compound	method	remark	log10 of the forward rate constant in s⁻¹ (200 °C, per site at unit coverages)	log10 of the forward rate constant in s⁻¹ (300 °C, per site at unit coverages)	log10 of the forward rate constant in s⁻¹ (400 °C, per site at unit coverages)	log10 of the backward rate constant in s⁻¹ (300 °C, per site at unit coverages)
step in which adsorbed CH3CHO and adsorbed O react to give adsorbed CH3CO and adsorbed OH on Mo(110)	harmonic transition-state theory on r2SCAN+rVV10//rev-vdW-DF2	the same calculation in rev-vdW-DF2 missed its lab check on barriers; a lower path, on which other bonds change too, may exist	-2.7	0.0	2.0	4.6